DFT results

At the scalar-relativistic Hartree-Fock level, a pair of neutral Sr and Cs atoms in vacuum (lowest potential curve found, separated-atom asymptote set to zero) (remark: not checked against measurements) shows an energy relative to the separated atoms at R = 0.8 Å of 638.3 eV, an energy relative to the separated atoms at R = 0.9 Å of 415.6 eV, an energy relative to the separated atoms at R = 1 Å of 284.6 eV, an energy relative to the separated atoms at R = 1.1 Å of 201.1 eV, an energy relative to the separated atoms at R = 1.2 Å of 144.4 eV and an energy relative to the separated atoms at R = 1.3 Å of 104.7 eV.
According to ωB97M-V/C-PCM//B3LYP-D4, the oxidation of the Ge–Si bond in Ge(OSiH$_{3}$)$_{2}$(SiH$_{3}$)-SiH$_{3}$ (a cluster model of SiGe beneath its native oxide) by HO$_{2}$⁻ in aqueous solution (stepwise oxidation mechanism, 3 additional explicit waters, etchant concentration 1 mol/L) (remark: this method missed its lab check; the change with temperature is unreliable; ωB97M-V's barriers for Ge and SiGe are far above those from measured etch rates) has a log10 k (Eyring, per bond, k in s⁻¹, 80 °C, 1 M etchant) of 7.6.
According to HSE06, the Vac$_{Ga}$ defect in CuAu-I ordered In$_{0.5}$Ga$_{0.5}$As (P$\bar{4}$m2, tetragonal) (net spin moment: 0 μB for charge -1, 1 μB for charge -2) (remark: the spin is unsure; may be a broken-symmetry spin state) has a generalized coordinate change ΔQ, charge states -1/-2 of 6.89 amu^½ Å and a maximum atomic displacement between charge states -1 and -2 of 0.33 angstrom.
At the HSE06-D3(BJ)//r2SCAN+rVV10 level, H2 adsorbed on amorphous SiO2 with 4.1 OH per nm², carrying the product of O-H* + Ru(EtCp)(dmpd) → O-Ru(EtCp)* + Hdmpd (1.45 nm² cell) (remark: not checked against measurements; one patch of a glass that a learned potential made; the precursor's own reaction is doubtful; the slab has a lower form) shows an adsorption energy for molecular (undissociated) adsorption, negative if favorable of -0.40 eV.
According to DD-PBE0 on HSE06 geometries, Fe on Ga's site next to a vacancy of N in wurtzite GaN (P63mc) (charge +2, spin 2, about Cs symmetry, nucleus: Ga with 4 N at 1.94 to 1.97 Å, 3.03 Å from the atom with the most spin, mean of 2 alike) (remark: the isotropic part lacks core polarization) has a ⁶⁹Ga isotropic hyperfine coupling of 9.12 MHz and an axial hyperfine coupling constant b of ⁶⁹Ga (with A∥ = a + 2b) of 1.15 MHz.
At the r2SCAN+rVV10 level, a freestanding (100)-oriented tetragonal ZrO$_{2}$ (P42/nmc) thin film with a thickness of 8 cation layers (orientation given for a 3.6 × 3.6 × 5.2 Å bulk cell, 1 × 2 nitrogen atoms replacing 1 × 3 oxygen atoms per 37 Å² cell on each face) (remark: not checked against measurements; it may have no barrier to the lower form; only metastable) shows a σ$_{surf}$ along the 5.20 Å cell vector (tension-positive convention) of -2.26 N/m, a diagonal component of the surface stress tensor perpendicular to the 5.20 Å lattice vector (tension taken as positive) of 3.99 N/m and a magnitude of the shear component of the surface stress along the 5.20 Å axis of 0.06 N/m.
According to r²SCAN, polar orthorhombic HfO$_{2}$ (space group 29) with cation-site Sm at 6.25% and compensating O vacancies on 1.56% of the O sublattice (fully relaxed (zero stress), one Hf$_{30}$Sm$_{2}$O$_{63}$ SQS realization, single ferroelectric domain, Voigt axes 1 ∥ long lattice vector and 3 ∥ P counted from fluorite) (remark: not checked against measurements) has a piezoelectric stress constant e33 of -1.34 C/m², a piezoelectric stress constant e31 of -1.74 C/m², a piezoelectric stress constant e32 of -1.48 C/m², a piezoelectric stress constant e15 of -0.30 C/m² and a piezoelectric stress constant e24 of 0.58 C/m².
At the RPBE//r2SCAN+rVV10 level, the reaction 1/2 H2(g) → H(surface) on initially unpassivated aluminum (100) surface with hydrogen adsorbed to an areal density of 12.6 atoms/nm² (cell area 1.27 nm²) (remark: r2SCAN+rVV10 missed its lab check) shows a cumulative average reaction energy up to this coverage, starting from zero of 0.14 eV and a mean energy of reaction for raising the coverage from 9.4 per nm² to this value of 0.12 eV.
According to PW6B95-D3(BJ)//ωB97X-D3(BJ), the silyl-transfer reaction Pt(CH$_{2}$CHCH$_{2}$)$_{2}$ + Si$_{2}$H$_{6}$ → Pt(CH$_{2}$CHCH$_{2}$)(SiH$_{3}$) + SiH$_{3}$CH$_{2}$CHCH$_{2}$ in the gas phase (remark: not checked against measurements) has a ΔH$_{r}$(T = 298 K) of 56.4 kJ mol⁻¹.
At the HSE06 level, O-vacancy defect near the interface of an amorphous HfO$_{2}$ film on amorphous SiO$_{2}$ (layer: amorphous SiO$_{2}$, distance from interface 1: 3.1 Å, bonded atoms: 2 Si) (remark: one site in one model; a metastable level; this method missed its lab check) shows a (+2/+1) charge transition level above the VBM of amorphous HfO$_{2}$ of 3.21 eV, a conduction band minimum of amorphous HfO$_{2}$ minus the (+2/+1) charge transition level of 2.34 eV, a (+2/+1) charge transition level above the VBM of amorphous SiO$_{2}$ of 4.01 eV, a conduction band minimum of amorphous SiO$_{2}$ minus the (+2/+1) charge transition level of 3.47 eV, a (+1/0) charge transition level above the VBM of amorphous HfO$_{2}$ of 2.32 eV and a conduction band minimum of amorphous HfO$_{2}$ minus the (+1/0) charge transition level of 3.24 eV.
According to PBEsol, Al segregant at the N-terminated Ir(111)/TiN(111) coincidence interface (one solute per 1.02 nm² of interface, lattice-matched at 16:13 surface cells with a 13.9° twist, mismatch strain of 0.8% and 0.8% taken up by TiN) (remark: not checked against measurements; an idealized interface, with no sites tried inside the TiN) has a minimum segregation energy over all sites, relative to a substitutional site in bulk Ir (negative if bound) of -0.84 eV.
At the ωB97X-D3(BJ) level, gaseous NbF4(NCO) (name: tetrafluoro(isocyanato)niobium) shows a maximum bond angle θ(F-Nb-N) of 116 deg.
According to harmonic transition-state theory on RPBE//rev-vdW-DF2, CH$_{2}$C(C)C* + O* → CHC(C)C* + OH* on Ru(10$\bar{1}$5) has a log10 of the forward rate constant in site⁻¹ s⁻¹ at 200 °C and unit coverages of -7.7, a log10 of the forward rate constant in site⁻¹ s⁻¹ at 300 °C and unit coverages of -4.1, a log10 of the forward rate constant in site⁻¹ s⁻¹ at 400 °C and unit coverages of -1.5 and a lg(k$_{rev}$/s⁻¹) at 300 °C, site-normalised, unit coverages of 4.0.
At the ωB97M-V//ωB97X-D3(BJ) level, the gas-phase dissociative ionization e⁻ + SiBr(NMe2)3 → SiBr(NMe2)2 + NMe2⁺ + 2 e⁻ (remark: not checked against measurements; a ground state's spin is unsure; the ion is taken intact, though it has a lower isomer) shows a thermochemical threshold at 0 K of 13.06 eV.
According to r2SCAN+rVV10, a neutral Si atom on Ga's site in unpassivated clean GaN(11$\bar{2}$0) surface (surface supercell of 1.14 nm²) (remark: the reference has a trapped carrier, so it depends on that one's depth) has an avg. Si-host bond length (top atomic layer) of 1.76 angstrom, a mean Si–host bond length with Si one atomic layer below the topmost layer of 1.77 angstrom, a mean Si–host bond length with Si two atomic layers below the topmost layer of 1.78 angstrom, a mean length of the Si atom's bonds to the host (in the fourth atomic layer) of 1.78 Å and a mean length of the Si atom's bonds to the host (in the fifth atomic layer) of 1.78 Å.
According to harmonic transition-state theory on r2SCAN+rVV10//rev-vdW-DF2, the reaction Mo(CH2CHCH2)Cp(CO)2* + O* → MoCp(CO)2* + CH2CH(CH2)O* on Mo(110) (remark: the same calculation in rev-vdW-DF2 missed its lab check on barriers; only an estimate, as no saddle converged) has a log10 of the forward rate constant in site⁻¹ s⁻¹ at 200 °C and unit coverages of -1.4, a log10 of the forward rate constant in site⁻¹ s⁻¹ at 300 °C and unit coverages of 1.3, a log10 of the forward rate constant in site⁻¹ s⁻¹ at 400 °C and unit coverages of 3.2 and a lg(k$_{rev}$/s⁻¹) at 300 °C, site-normalised, unit coverages of 5.9.
According to r²SCAN, tantalum metal (Im$\bar{3}$m, cubic) (uniaxial tension along [111] superimposed on a constant hydrostatic pressure of 8 GPa, other stress components relaxed, stress and strain relative to the hydrostatic state) has a length of the most stretched Ta–Ta bond at 0% tensile strain of 2.825 angstrom, a length of the most stretched Ta–Ta bond at 1% tensile strain of 2.853 angstrom, a length of the most stretched Ta–Ta bond at 2.5% tensile strain of 2.896 angstrom, a length of the most stretched Ta–Ta bond at 5% tensile strain of 2.966 angstrom, a length of the most stretched Ta–Ta bond at 7.5% tensile strain of 3.037 angstrom and a length of the most stretched Ta–Ta bond at 8.8% tensile strain of 3.072 angstrom.
At the r²SCAN level, the metal with the most spin at an O vacancy (charge +1) in a-In–Ga–Zn–O with cation ratio In:Ga:Zn = 2:1:2 (remark: not checked against measurements; a learned potential made the glass; this method's Ga and In couplings were 30 to 70% too small in two measured radicals; the isotropic part lacks core polarization; such forms are almost never the stable ones; most sites may ionize in a larger cell) shows an isotropic ¹¹⁵In hyperfine coupling (mean over 7 sites where that is In) of 3155 MHz, a minimum isotropic ¹¹⁵In hyperfine coupling constant among 7 sites where that atom is In of 1791 MHz, an A$_{iso}$(¹¹⁵In) (max. of 7 sites where that metal is In) of 4689 MHz and a scatter (1σ) of the isotropic ¹¹⁵In hyperfine coupling (over 7 sites where that is In) of 924 MHz.
According to r2SCAN on an unrelaxed geometry taken from a crystal, gaseous Co(C12H20P)(acac) (C12H20P has SMILES CC(C)(C)c1ccc(C(C)(C)C)[p-]1) (from the crystal with space group P-1, 2 formula units per primitive cell) has an energy of the S = 3/2 state relative to the S = 1/2 state of 70 kJ/mol and an energy of the S = 5/2 state relative to the S = 1/2 state of 354 kJ/mol.
At the CCSD(T)//PBE0-D3(BJ) level, the gas-phase reaction MgCp(SiMe3) → MgCp + SiMe3 (remark: not checked against measurements) shows a bond-breaking enthalpy at 298 K of 243.5 kJ mol⁻¹.
At the PBEsol ΔSCF on r2SCAN+rVV10 geometries level, a C atom (in C6H17HfN2; bonded to 3 H and N; one of 2 alike) of the adsorbed product of the step O-Hf(NEtMe)3* → O-HfH(NEtMe)2* + MeN=CHMe (earlier: Hf(NEtMe)4 binds at O-H and loses NEtMe as HNEtMe) on hydroxylated monoclinic HfO$_{2}$($\bar{1}$11) surface (2.3 terminal OH/nm², 2.3 bridging OH/nm²) (coverage 0.76 × 10¹⁴ cm⁻²) (remark: its lab check passed, but had no case like this; the product may have lower forms) shows a C 1s binding energy (referenced to the vacuum level of the adsorbate-free surface, calibrated to one measured line) of 290.50 eV.
According to r²SCAN, a Zn atom (neighbours O at 1.87, 1.91 and 2.01 Å; nearest metal Ga at 3.11 Å; 2.41 Å from the defect) at an O vacancy (charge +1; the missing O was bonded to 1 In, 2 Ga and 1 Zn; nearest metals Ga at 1.8 Å, In at 2.4 Å, Ga at 2.4 Å, Zn at 2.4 Å and Ga at 3.5 Å) in a-In–Ga–Zn–O with cation ratio In:Ga:Zn = 1:2:1 (remark: not checked against measurements; a learned potential made the glass; the isotropic part lacks core polarization; this form is never the stable one in HSE06) has an A$_{iso}$(⁶⁷Zn) of 11.7 MHz, a principal value of A(⁶⁷Zn) with the smallest magnitude of 9.2 MHz, a principal value of A(⁶⁷Zn) with the second-largest magnitude of 10.3 MHz and a ⁶⁷Zn hyperfine tensor eigenvalue of greatest magnitude of 15.4 MHz.
At the r2SCAN+rVV10 level, a short-circuited IrAl/BaTiO$_{3}$/IrAl (001) heterostructure with Ir-terminated IrAl and with BaTiO$_{3}$ in the tetragonal P4mm phase (16 cation planes thick, ending in TiO2 below and BaO above, CsCl-type IrAl strained to fit the film, abrupt single-domain model, polarized toward the top interface, at the interface that the polarization points toward) (remark: not checked against measurements; the electrode is strained by up to 6.2%) shows a distance between the film's outermost cation plane and the first electrode plane of 3.17 angstrom, a Δz$_{buckling}$ (first electrode layer) of 0.04 angstrom, a net Bader charge on the half of the electrode adjacent to the interface of -2.36 e/nm², an average atoms-in-molecules (AIM) charge q(O) of the film's outermost oxygen of -1.23 e and a maximum height of the film's O atoms above its outermost cation plane of -0.17 angstrom.
According to r²SCAN, an O atom (bonded to 1 In and 2 Ga at 1.86 to 2.43 Å) in non-crystalline In-Ga oxide of metal composition In:Ga = 3:1 (quenched structure 2, no defects) (remark: such values missed their lab check; a learned potential made the glass) has a ¹⁷O NMR quadrupolar coupling parameter C_Q of 4.96 MHz and an EFG asymmetry parameter η of 0.70.